ωB97M-V/SMD//B3LYP-D4 run on Si-N bond breaking by OH⁻(aq) in SiBN modeled as a Si(NH2)3-NHBH2 cluster, extra explicit waters: 3, etchant: 1 M, mechanism: associative (remark: this method missed its lab check; ωB97M-V's Si-N barriers are far below those from measured etch rates) finished: gas-phase electronic term ΔE‡_gas of the Gibbs energy of activation at 25 °C = -27.3 kJ mol⁻¹, implicit solvation contribution to the free energy barrier at 25 °C = 19.4 kJ mol⁻¹, zero-point vibrational energy (ZPVE) contribution to the Gibbs energy of activation at 25 °C = 15.8 kJ mol⁻¹, thermal enthalpy contribution to the Gibbs free energy of activation at 25 °C = -7.2 kJ mol⁻¹, entropy correction (-TΔS) to the Gibbs activation energy at 25 °C = 67.5 kJ mol⁻¹
ωB97M-V/SMD//B3LYP-D4 run on aqueous reaction in which the HO2⁻ anion oxidizes the germanium–silicon bond of the SiGe model cluster Ge(SiH3)F2-SiH3, reactants plus 3 explicit H2O, etchant conc. 1 M, multistep oxidative route (remark: this method missed its lab check; ωB97M-V's barriers for Ge and SiGe are far above those from measured etch rates) finished: gas-phase electronic term ΔE‡_gas of the Gibbs energy of activation at 25 °C = 44.7 kJ mol⁻¹, implicit solvation contribution to the free energy barrier at 25 °C = 19.2 kJ mol⁻¹, zero-point vibrational energy (ZPVE) contribution to the Gibbs energy of activation at 25 °C = -2.9 kJ mol⁻¹, thermal enthalpy contribution to the Gibbs free energy of activation at 25 °C = -1.5 kJ mol⁻¹, entropy correction (-TΔS) to the Gibbs activation energy at 25 °C = 3.3 kJ mol⁻¹